Calculated properties

crystal & system & functional & remark & energy released on adsorbing a free atom from vacuum (positive if exothermic) [eV] \\
\hline
a single Ag adatom on monolayer WS2 & unreacted with the surface & r2SCAN+rVV10 & this method missed its lab check & 0.70 \\
a single Ta adatom on bare cubic TaN(100), distorted & unreacted with the surface & GGA-PBEsol & the same calculation in r2SCAN+rVV10 missed its lab check; rests on an intact structure that is metastable against reacting with the surface; a soft, vacancy-free slab, unlike the real crystal & 5.74 \\
one Ta atom adsorbed on clean p(2×2)-reconstructed Ge(100) with asymmetric dimers & surface reactions not excluded & rev-vdW-DF2 & the same calculation in r2SCAN+rVV10 missed its lab check; may include a change of the surface itself; it reacts with the surface, and a lower structure may well be missing & 6.62 \\
a single Sn adatom on W(110) & unreacted with the surface & GGA-PBEsol & the same calculation in r2SCAN+rVV10 missed its lab check; the program warned about an electronic state & 4.73 \\
single Mo adatom on clean tetragonal W$_{2}$N(001) (β-Mo$_{2}$N structure) & unreacted with the surface & GGA-PBEsol & the same calculation in r2SCAN+rVV10 missed its lab check; rests on an intact structure that is metastable against reacting with the surface; the surface is metastable, as it has a lower form & 5.24 \\
a single Cu adatom on α-cristobalite SiO2(101) with 4.9 NH2 per nm² & unreacted with the surface & rev-vdW-DF2 & the same calculation in r2SCAN+rVV10 missed its lab check; the surface is metastable, as it has a lower form & 0.78 \\
a single Pd adatom on bare α-Al2O3(0001) & unreacted with the surface & GGA-PBEsol & the same calculation in r2SCAN+rVV10 missed its lab check & 1.70 \\
a single W adatom on bare β-Si3N4(0001) & unreacted with the surface & HSE06+D3(BJ)//r2SCAN+rVV10 & the same calculation in r2SCAN+rVV10 missed its lab check; the surface is metastable, as it has a lower form & 6.85 \\
a single Sb adatom on bare GaN(10-10) & unreacted with the surface & HSE06+D3(BJ)//r2SCAN+rVV10 & the same calculation in r2SCAN+rVV10 missed its lab check & 2.51 \\
single ruthenium adatom on a bare ZrN(100) surface & unreacted with the surface & RPBE & the same calculation in r2SCAN+rVV10 missed its lab check & 3.98 \\
single Pd atom adsorbed on clean WC(0001) with W as the outermost layer & unreacted with the surface & r2SCAN+rVV10 & this method missed its lab check & 4.87 \\
single titanium adatom on a bare GaAs(110) surface & surface reactions not excluded & HSE06+D3(BJ)//r2SCAN+rVV10 & the same calculation in r2SCAN+rVV10 missed its lab check; it reacts with the surface, and a lower structure may well be missing & 3.62 \\
a single Ni adatom on monolayer MoS2 & unreacted with the surface & GGA-PBEsol & the same calculation in r2SCAN+rVV10 missed its lab check & 4.04 \\
single Co adatom on 4H-SiC(0001), with one H on each top Si atom & surface reactions not excluded & r2SCAN+rVV10 & this method missed its lab check; it reacts with the surface, and a lower structure may well be missing & 2.37 \\
Ir/1T-HfS$_{2}$ monolayer (single adatom) & surface reactions not excluded & rev-vdW-DF2 & the same calculation in r2SCAN+rVV10 missed its lab check; it reacts with the surface, and a lower structure may well be missing & 5.25 \\
Rh/1T-PtSe$_{2}$ monolayer (single adatom) & unreacted with the surface & rev-vdW-DF2 & the same calculation in r2SCAN+rVV10 missed its lab check & 3.38 \\